When Al1 In3 P1 Sb3 (R3m) (lattice fixed to that of Ga<sub>3</sub>AlPSb<sub>3</sub>) is calculated with rev-vdW-DF2, the electronic density of states near the Fermi level (within about 0.2 eV) is 0.036 states/eV per atom.

We ran HSE on Ga1 In1 Na2 Se4 (I-4) (at 1.5 GPa) and found that its unit-cell parameter a is 6.681 Å, its cell parameter along the c axis is 9.750 Å, its volumetric mass density is 4.170 g/cm³, its avg. NN distance r<sub>NN</sub> is 2.533 Å, its shortest Ga–X distance (X in the first shell) is 2.396 Å and its longest Ga bond length in the first coordination shell is 2.396 Å.

When copper thiophosphate (P-43m) is calculated with GGA-PBEsol, the bulk modulus B<sub>0</sub> is 94 GPa.

When Ag1 Cd1 F1 Se1 (P4/nmm) (lattice fixed to that of AgPbSeF) is calculated with HSE, the computed band-gap energy is 0.0 eV.

We ran WC on TaNbAsBi (Pmm2) and found that its atomic volume is 20 Å^3/atom.

We ran r²SCAN on Mo1 O12 W3 (Pm) (+1.6% (001) biaxial strain) (remark: without LO-TO splitting) and found that its maximum zone-center phonon frequency (no LO-TO splitting) is 1028 cm-1.

When Al1 As1 In1 Sb1 (Pmm2) (+2.4% strain along [010], no Poisson relaxation) is calculated with HSE, the computed lowest direct band-gap energy E<sub>dir</sub> is 0.524 eV.

We ran r²SCAN on Ba1 Te4 Tl2 (Cccm) (remark: without LO-TO splitting) and found that its maximum zone-center phonon frequency (no LO-TO splitting) is 154 cm-1.

We ran PET-OMAD-S (machine-learned potential) on As1 Ga3 In1 N3 (Cm) and found that its enthalpy of formation is -0.2 eV/atom.

We ran r²SCAN on F6 Pd1 Tl2 (Fm-3m) and found that its unit-cell parameter a is 8.546 Å, its volumetric mass density is 6.697 g/cm³ and its avg. NN distance r<sub>NN</sub> is 2.165 Å.

We ran DFT-LDA on Mg2Sc6C (Fm-3m) and found that its enthalpy of formation is -0.2 eV/atom.

We ran HSE on O1 Sb2 Sr4 (I4mm) (ε_[001] = -2%, uniaxial) and found that its computed lowest direct band-gap energy E<sub>dir</sub> is 1.664 eV.